Simulation summary

Crystal  Space group  Method  Result
cubic Ce6Mg23P  Fm-3m  r2SCAN meta-GGA  density of states at the Fermi level 0.60 per eV per atom
cubic CrPTe  P213  r2SCAN meta-GGA  rigidity modulus 61.2 GPa; elastic modulus (E) 148 GPa; Poisson ratio 0.21; crystallographic density D_x 5.74 g cm⁻³; bulk modulus −V(∂P/∂V) 83.5 GPa; Ranganathan–Ostoja-Starzewski anisotropy index 0.11